DFT results

Q: What does OFR2 give for Nb2AlGa intermetallic (space group No. 15) (remark: doubtful: it includes the strain energy of another functional's geometry)?
A: The ΔE relative to the P2/c configuration is 1.166 meV/atom.

Q: What does WC give for Sn3GeTe4 (space group No. 65) (remark: doubtful: it includes the strain energy of another functional's geometry)?
A: The ΔE relative to the P2/c configuration is -0.917 meV/atom.

Task: estimate the SCAN+rVV10 result for indium tantalate (space group No. 30) (remark: doubtful: it includes the strain energy of another functional's geometry).
Answer: ΔE relative to the P2/c configuration 28.64 meV/atom

Task: estimate the HSE06 result for In4HgTe3 (indium mercury telluride) (space group No. 47) (remark: doubtful: it includes the strain energy of another functional's geometry).
Answer: ΔE relative to the P2/c configuration 17.62 meV/atom

Q: What does r²SCAN+rVV10 give for indium niobate (space group No. 2) (remark: doubtful: the cell isn't fully relaxed)?
A: The ΔE relative to the P2/c configuration is 56.28 meV/atom.

Task: estimate the HSE06 result for Pd4In3Sn3 intermetallic (space group No. 6) (remark: doubtful: it includes the strain energy of another functional's geometry).
Answer: ΔE relative to the P2/c configuration -3.893 meV/atom

Task: estimate the r²SCAN+SOC result for VTaS4 (space group P21212) (remark: doubtful: it includes the strain energy of another functional's geometry).
Answer: ΔE relative to the P2/c configuration -0.565 meV/atom